Simulation summary

- hexagonal Ca2Cl3Br (11-20) surface (P-6m2, hexagonal), film thickness 9.4 Å: PBE0@PBE theoretical energy gap 6.10 eV
- cubic Ag2O (111) surface, film thickness 10.9 Å: HSEsol theoretical energy gap 1.48 eV; vs measured: bulk Ag2O (Pn-3m): band gap = 1.4 eV
- monoclinic Ge2Hf3SiN8 (Pm, monoclinic): HSE06 hybrid DFT theoretical energy gap 3.23 eV
- ε-HfH2 (100) surface, film thickness 3.5 Å: LDA (VWN) theoretical energy gap 0.00 eV
- trigonal KAlMo2O8 (10-10) surface (P-3m1, trigonal), film thickness 4.9 Å: DFT (PBEsol) theoretical energy gap 0.49 eV
- cubic Zn4TeS3 (P-43m, cubic): DFT (PBE) theoretical energy gap 1.22 eV
- trigonal Sn2GeSeTe2 (11-20) surface (P3m1, trigonal), film thickness 8.7 Å: HSE06@PBE theoretical energy gap 1.07 eV
- TiVO4 (Pmn21), (100) surface, 5.6 Å film: DFT (PBEsol) theoretical energy gap 0.00 eV
- t-ZrO2 (100) surface, film thickness 9.0 Å: DFT (PBEsol) theoretical energy gap 3.02 eV; vs measured: bulk ZrO2 (tetragonal, P42/nmc): band gap = 5.8 eV
- monoclinic As2Se3 (P2_1/c, monoclinic), free-standing 2D crystal, 2-layer: HSE06 hybrid DFT theoretical energy gap 1.82 eV; vs measured: bulk As2Se3 (P21/c): band gap = 2.1 eV (crystalline)
- monoclinic SnSi3 (100) surface (P2/m, monoclinic), 22.8 Å thick hydrogen-passivated film: HSE06@PBE theoretical energy gap 0.87 eV
- rhombohedral Li2HCl (11-20) surface (R-3m, rhombohedral), film thickness 11.6 Å: HSE06@PBE theoretical energy gap 4.64 eV